Computed values

transition-state theory on HSE06-D3(BJ)//r2SCAN+rVV10 with a CCSD(T) cluster correction run on α-cristobalite SiO2(101) with 4.9 NH2 per nm², etch step (*O)SiF3 + HCl(g) → *OH + SiClF3(g) (HCl breaking the last Si-O back bond; once the site has reacted with 2 HF), 1.63 nm² cell (remark: r2SCAN+rVV10 missed its lab check on barriers; a higher saddle may lie on the way; a proton is already shared or passed in the adsorbed state; the surface is metastable, as it has a lower form) finished: log10 of the rate constant of crossing the barrier in s⁻¹ (from the adsorbed state, 25 °C) = -18.2, log10 of the rate constant of crossing the barrier in s⁻¹ (from the adsorbed state, 250 °C) = -4.8, log10 of the rate constant of crossing the barrier in s⁻¹ (from the adsorbed state, 600 °C) = 2.4
r2SCAN+rVV10 run on t-ZrO₂ (112) slab in vacuum (P42/nmc, 8 cation layers), hkl for a 3.6 × 3.6 × 5.2 Å cell, 1 O_ads (peroxo) per 37 Å² cell per side (remark: not checked against measurements; the bare film is only metastable) finished: energy change from the bare film (per O added as a peroxide, taking up O2, negative if favorable) = -0.498 eV, change in ionisation energy from the bare film (from the bulk band edge, mean of both faces) = 0.37 eV